Calculated properties

pristine W(110), surface W atom (bonded to 10 W, and to B of the adsorbate; level with the adsorbate-free surface's top heavy atom) beside the adsorbed product of the step B2H6 → H* + B2H5* (B2H6 dissociates at its B-H bond), adsorbed at a surface density of 0.88 × 10¹⁴ per cm² | r²SCAN+rVV10 (remark: the product may have lower forms) | shortest bond length W-W: 2.68 Å | longest bond length W-W: 3.19 Å | bond length W-B (to the adsorbate): 2.42 Å